polar orthorhombic (Pca21) HfO2 with Al on 6.25% of the cation sites and compensating vacancies on 1.56% of the O sites, (111) film at -1% biaxial strain, one quasi-random Hf30Al2O63 cell, single domain, axis 1 the long one and 3 along the polarization as counted from fluorite by r2SCAN+rVV10 (remark: not checked against measurements) → piezoelectric strain coefficient d33,f of a clamped thin film, normal to the film plane -5.22 pm/V
boron-doped wurtzite AlN (16.7% of cation sites), (0001) growth plane, 0% biaxial strain, one quasi-random Al40B8N48 simulation cell, free of domain walls by r²SCAN (remark: the same calculation in r2SCAN+rVV10 missed its lab check) → piezoelectric strain coefficient d33,f of a clamped thin film, normal to the film plane 2.76 pm/V
polar orthorhombic (Pca21) ZrO2, (101) film at +2% biaxial strain, single domain, axis 1 the long one and 3 along the polarization as counted from fluorite by r2SCAN+rVV10 (remark: not checked against measurements) → piezoelectric strain coefficient d33,f of a clamped thin film, normal to the film plane -2.87 pm/V
HfO2 (Pca2₁), single-domain (011) epitaxial film at -2% in-plane biaxial strain, 1 ∥ long axis, 3 ∥ polarization defined relative to the fluorite phase by r2SCAN+rVV10 (remark: not checked against measurements) → piezoelectric strain coefficient d33,f of a clamped thin film, normal to the film plane -0.64 pm/V